Simulation summary

- ZnO in P6_3mc, wurtzite-type, compressed along [0001] with transverse and shear stresses relaxed to zero: HSE06 on r2SCAN geometries (remark: on a coarse k-mesh that may miss the band edges) band gap at the r2SCAN maximum stress 2.65 eV
- C in Fd-3m, cleavage on the (310) plane, a cut that shares one atomic plane's atoms between the two sides: r2SCAN meta-GGA (remark: this cut was chosen for its relaxed work, and a flat one may break fewer bonds; on a k-mesh that may miss the band edges) computed E_g with the two halves rigidly pulled apart by 1.05 Å 0.00 eV, computed E_g with the two halves rigidly pulled apart by 1.4 Å 0.04 eV, computed E_g with the two halves rigidly pulled apart by 1.9 Å 0.77 eV, computed E_g with the two halves rigidly pulled apart by 2.6 Å 1.20 eV, computed E_g with the two halves rigidly pulled apart by 3.6 Å 1.33 eV